r2SCAN predicts that Ta5W4Ir (space group P4/mmm) has an electrons per atom (filled shells, Ta 5d) of 4.0, a band centre from the Fermi level (filled shells, Ta 5d) of -2.56 eV, an electrons per atom (filled shells, W 5d) of 5.0, a band centre from the Fermi level (filled shells, W 5d) of -2.20 eV, an electrons per atom (filled shells, Ir 5d) of 7.9 and a band centre from the Fermi level (filled shells, Ir 5d) of -3.89 eV.

r2SCAN predicts that VPd6Cu2 (space group C2/m) has a resistivity times mean free path along worst axis of 28.4 ×10⁻¹⁶ Ω m².

r2SCAN+rVV10 gives C₁₄H₁₉N₃O₃ (space group P2₁) a calculated least direct gap of 4.51 eV.

r2SCAN gives the Ti-Pt-Ga compound Ti₂PtGa (space group P4/mmm) a permittivity at 633 nm (ε1) of -0.92 and a permittivity at 633 nm (ε2) of 19.

r2SCAN+rVV10 gives C₆H₄O₂NBr (space group P1̄) an electron density of states mass of 5.4 m_e, an effective density of conduction states at 300 K of 3.2e+20 per cm³, a distance to the next conduction band of 0.08 eV, a hole mass of 2.9 m_e, a hole density of states mass of 6.4 m_e and an effective density of valence states at 300 K of 4e+20 per cm³.

r2SCAN predicts that the Tm-Ni-Ga compound TmNiGa (space group Pnma) has a bulk modulus of 107 GPa.

r2SCAN gives TaPdB (tantalum palladium boride) (space group Cmcm) a shear modulus of 133 GPa, a Young's modulus of 340 GPa, a Poisson ratio of 0.28, a density of 13.3 g/cm³, a hydrostatic bulk modulus of 257 GPa and a universal anisotropy index of 0.91.

r2SCAN+rVV10 gives C₉H₁₅NOS (space group P1̄) a volume of 8.4 Å³/atom.

r2SCAN predicts that Ca₃Cu₃(AsO₄)₄ (space group P2₁/c) has a gap slope with pressure of 5.9 meV/GPa, a calculated gap slope with log volume of -0.37 eV, a calculated least direct gap slope with log volume of -0.50 eV, a log moment slope with log volume of 0.08 and a hydrostatic bulk modulus of 61.6 GPa.

r2SCAN gives CaIr₁₂B₆ (calcium iridium boride) (space group R3̄m) an interband ε2 (3 eV) of 18 and an interband ε2 (5 eV) of 9.1.

r2SCAN gives RuAsTe (space group P2₁/c) a bulk over shear modulus of 1.42, a longitudinal sound speed of 5.50 km/s, a transverse sound speed of 3.31 km/s, a mean sound speed of 3.67 km/s, a Debye temperature of 402 K and a minimum lattice thermal conductivity of 0.92 W/(m K).

r2SCAN+rVV10 predicts that La₃SbSe₂ (space group Immm) has a unscreened plasma energy of free electrons of 4.38 eV, a least unscreened plasma energy over polarisations of 4.17 eV, a lowest plasmon of 1.51 eV, a width of clear window above plasmon of 0.00 eV, a sunlight absorbed by an opaque piece of 58 % and a daylight through a 10 nm film of 60 %.